Simulation summary

Q: What does PBEsol give for the neutral point defect V(In) in In3Pd2Ca3Ge (P31m) (27-atom cell, from the pure elements)?
A: The formation energy is 1.5 eV.

Task: estimate the r2SCAN+rVV10 result for GeAs2Te4 (R-3m).
Answer: computed widest gap near the Fermi level 0.335 eV and computed gap between filled and empty levels 0.335 eV

Task: estimate the MS1 result for the (100) surface of AlCu2BS4 (I-4) (10.1 Å film) (remark: doubtful: it includes the strain energy of another functional's geometry).
Answer: surface energy 1.1 J/m²

Q: What does SOGGA give for BaZnCl4 (Pbcn)?
A: The computed widest gap near the Fermi level is 4.606 eV and the computed gap between filled and empty levels is 4.606 eV.

Q: What does PBEsol give for the point defect S(P) (8-fold site) in α-tungsten diphosphide (1 in 24)?
A: The density of states within about 0.4 eV of the Fermi level is 0.309 states/eV per atom.

Task: estimate the r2SCAN+SOC result for the point defect Hf(V) in V2Ti2GeSi (P4mm) (1 in 8).
Answer: density of states within about 0.4 eV of the Fermi level 0.598 states/eV per atom

Task: estimate the HSE06 result for the (11-20) surface of TlCdInBr6 (P312) (14.0 Å film).
Answer: electron affinity 3.9 eV

Q: What does r2SCAN+SOC give for the point defect Zr(Nb) in Co4WNb (P-3m1) (1 in 6) (remark: doubtful: it includes the strain energy of another functional's geometry)?
A: The substitution energy is -0.1 eV.